Calculated properties

r2SCAN run on Ta3W2Mo2P7 (P3m1, no. 156), Mn-on-W substitution (site 1 of 2), sublattice concentration 1/6 finished: electronic DOS in a window of about ±0.4 eV centered on the Fermi energy = 0.352 states/eV per atom
HSE06 run on Ca2AuGa (Amm2, no. 38) finished: electronic DOS in a window of about ±0.2 eV centered on the Fermi energy = 0.668 states/eV per atom, Fermi velocity averaged over the Fermi surface = 5.282 10⁵ m/s
PBEsol run on CdAs4 (P2_1/c, no. 14), Ge-on-As substitution (4-fold site), sublattice concentration 1/24 finished: substitution energy E_sub = 0.34 eV
PBEsol run on K2CdSbH (100) (P2_1/m, no. 11), t_film = 7.1 Å finished: calculated band gap E_g = 0.79 eV
TASK run on ordered Sb2Se0.5Te2.5 (Imm2, no. 44), neutral Se on the Te site (site 4 of 5), supercell of 30 atoms (remark: doubtful: the cells may differ in a second way, such as a distortion that only some of them made, so their differences needn't come from the stated change) finished: electronic DOS in a window of about ±0.4 eV centered on the Fermi energy = 0.455 states/eV per atom
OFR2 run on ordered Mg0.25Cd0.5Zn0.25S (R3m, no. 160), neutral Zn on the Mg site, 32-atom cell, μ_i = μ_i(pure element) (remark: doubtful: it includes the strain energy of another functional's geometry) finished: defect formation enthalpy ΔH_f = 1.33 eV
PBEsol run on ordered K0.2Na0.8I (100) (I4/mmm, no. 139), t_film = 9.3 Å finished: conduction band minimum below the vacuum level = 2.28 eV
PBEsol run on RbBaHgBi (110) (F-43m, no. 216), t_film = 5.9 Å finished: specific surface energy = 0.26 J/m^2